{"formula": "O vacancy in the vicinity of the a-InGaZn4O7/a-Al2O3 interface", "case": "d = 1.9 Å from interface 1 into a-Al2O3, local coordination 4 × Al", "xc": "DFT-HSE06", "remark": "one site in one model; shallow levels aren't counted; a lower structure may be missing", "lowest-formation-energy charge state across the whole amorphous InGaZn4O7 band gap [e]": 2}
{"formula": "O vacancy in the vicinity of the a-InGaZn4O7/a-HfO2 interface", "case": "distance to interface 1 = 0.2 Å, in a-HfO2, nearest neighbors 2 × Hf, 1 × Zn", "xc": "HISS", "remark": "one site in one model; shallow levels aren't counted; the defect moves or rebonds away from this site; a lower structure may be missing", "lowest-formation-energy charge state across the whole amorphous InGaZn4O7 band gap [e]": 2}